Calculated properties

Q: What does r²SCAN give for Ru replacing Si at the (011) twin boundary in NiSi with the MnP structure (one solute per 0.66 nm² of boundary area) (remark: not checked against measurements)?
A: The ΔE_seg for the lowest-energy segregation site, bulk NiSi substitutional reference (negative = attractive) is -0.20 eV.